Simulation summary

Tl3AsSeS2 (Cm)
functional: DFT-LDA
calculated Eg: 0.7 eV

MgNiSn2O6 (R3)
functional: GGA-PBEsol
calculated Eg: 0.9 eV

Ni7GaAs2 (I4/mmm), +1% isotropic strain within the (001) plane
functional: PBEsol+DMFT
calculated Eg: 0.0 eV

Mo4Au3O12 (Im-3), +1% biaxial strain in the (001) plane
functional: PBEsol+DMFT
calculated Eg: 0.0 eV

CuPt-type InGaAs2
functional: GGA-PBEsol
calculated Eg: 0.0 eV
observed: Ga0.5In0.5As (alloy, F-43m): band gap 0.72 eV (polycrystal, 300 K, direct, n = 5e16 to 2.5e18 cm-3, photoconductivity)

Sc4SbTe4 (C2/m), +2% axial strain along [001] at fixed cross-section
functional: GGA-PBEsol
calculated Eg: 0.0 eV

cubic perovskite KNbO3, uniaxially strained by +0.5% along [001]
functional: HSE
calculated Eg: 2.8 eV

Ba2SiO4 (P21/m), -3.6% isotropic strain within the (100) plane
functional: r²SCAN50
calculated Eg: 9.4 eV